Simulation summary

Q: What does PET-OMat-S (machine-learned potential) give for MoZn12 (space group Im-3)?
A: The shear modulus (VRH average) is 9.72 GPa, the Hill Young's modulus EH is 28.01 GPa, the C11 is 102.8 GPa, the C12 is 66.80 GPa, the C44 is 6.26 GPa and the Poisson's ratio νH in the Hill approximation is 0.441.

Task: estimate the TM result for CoPdN3 (space group R3c) (on the lattice of CoPdO3).
Answer: density of states within about 0.2 eV of the Fermi energy 0.526 states/eV per atom

Task: estimate the HSE06 hybrid DFT result for CaSnTeO₆ (space group P312) (+1% uniaxial strain parallel to [11̄00]).
Answer: lattice parameter a 5.307 Å, c 5.030 Å, mass density 5.214 g/cc, mean NN distance 1.994 Å, d_min(Ca–first shell) 2.415 Å and d_max from Ca to its first coordination shell 2.429 Å

Q: What does GGA-PBEsol give for Mg2Cd2ZnS5 (space group Cm)?
A: The ΔEf is -1.0 eV per atom.

Task: estimate the TPSS result for TiNi4Al5 (space group P4/mmm) (+1% biaxial strain in the (001) plane).
Answer: atomic volume 13 Å^3/atom

Task: estimate the HSE06 hybrid DFT result for BaSrGeS₄ (space group P2₁/m) (uniaxial ε_[100] = -2.4%, ε⊥ = 0).
Answer: calculated lowest direct bandgap 3.801 eV, strain energy Es 3.212 meV/atom and uniaxial stress σ (positive in tension) -1.538 GPa

Task: estimate the MACE-MPA-0 (machine-learned potential) result for BaGe₇P₁₂ (space group R3̄) ((0001) biaxial strain, ε∥ = +2%, ε⊥ = 0).
Answer: strain energy Es 6.123 meV/atom and half-trace of the in-plane stress tensor (compression negative) 2.106 GPa

Q: What does r2SCAN meta-GGA give for HfTa₂C (space group Cmmm) (+3% uniaxial strain parallel to [100])?
A: The atomic volume is 16 Å^3/atom.

Q: What does GGA-PBEsol give for Cs₃ReO₄ (space group Imm2)?
A: The lattice parameter a is 6.509 Å, the lattice parameter b is 9.449 Å, the c is 6.316 Å, the mass density is 5.547 g/cc and the mean NN distance is 2.222 Å.

Q: What does HSE06 hybrid DFT give for NiAu₂CuSn₄ (space group C2/m)?
A: The density of states within about 0.2 eV of the Fermi energy is 0.276 states/eV per atom.

Q: What does MACE-MPA-0 (machine-learned potential) give for CuAg₇ (space group Fm3̄m)?
A: The polycrystalline longitudinal sound velocity is 3.557 km s⁻¹, the transverse wave speed cT in a polycrystalline solid is 1.688 km s⁻¹ and the Debye characteristic temperature from elastic data is 218.3 K.

Q: What does TPSS give for Sc₅SnSe₄ (space group I4/m)?
A: The calculated energy band gap is 0.0 eV.

Task: estimate the GGA-PBEsol result for Eu₃SnSeTe₃ (space group R3m).
Answer: atomic volume 31 Å^3/atom

Q: What does r2SCAN meta-GGA give for IrBiS (space group P2₁3)?
A: The atomic volume is 20 Å^3/atom.

Task: estimate the HISS result for Nb3Mo13 (space group Amm2).
Answer: atomic volume 16 Å^3/atom

Task: estimate the r²SCAN+rVV10 result for Ge₃PO₄F₃ (space group R3).
Answer: harmonic mean of the directional hole effective masses 1.922 m₀

Q: What does TM give for CS14 (space group R-3m) (at 2 GPa) (remark: doubtful)?
A: The electron effective mass is 0.53 m₀.

Task: estimate the PET-OMAD-S+D3(BJ) (machine-learned potential) result for C16H4F6P2Se2 (space group P-1) (at 3 GPa) (remark: doubtful: it relaxed to a cell whose proportions differ from the given one's by over 8%).
Answer: atomic volume 11 Å^3/atom

Task: estimate the EAM (force field) result for Pd9Ni2Au (space group P4/mmm) (at 9 GPa).
Answer: atomic volume 14 Å^3/atom

Task: estimate the r2SCAN meta-GGA result for Ni2CuIn2 (space group P-3m1) (+3% biaxial strain in the (0001) plane).
Answer: density of states within about 0.2 eV of the Fermi energy 0.561 states/eV per atom, strain energy Es 17.45 meV/atom and half-trace of the in-plane stress tensor (compression negative) 5.640 GPa

Task: estimate the r2SCAN meta-GGA result for silica (space group P6₃22) (-0.8% uniaxial strain parallel to [112̄0]).
Answer: strong optical absorption onset E_onset at 10 μm⁻¹ 8.512 eV, spectral reflectance at 589 nm 3.367 %, refractive index at 589 nm 1.450, k (589 nm) 0.000, refractive index at 193 nm 1.560 and k (193 nm) 0.000
Experiment gives unstrained SiO2 (amorphous, silica glass) a refractive index of 1.459 (fibre).

Task: estimate the WC result for LaNiSnGe2 (space group I4mm).
Answer: calculated energy band gap 0.0 eV

Task: estimate the OFR2 result for CaCu4SbAs (space group Cmmm).
Answer: spectral reflectance at 589 nm 53.37 %, refractive index at 589 nm 3.157, k (589 nm) 3.131, refractive index at 193 nm 1.455 and k (193 nm) 2.007

Q: What does TPSS give for MnCr₂SnO₆ (space group R3) (remark: doubtful: it includes the strain energy of another functional's geometry)?
A: The ΔEf is -1.8 eV per atom.